According to DFT-HSE06, Cu2CaGeTe4 (I-4) has a calculated band gap Eg of 0.7 eV.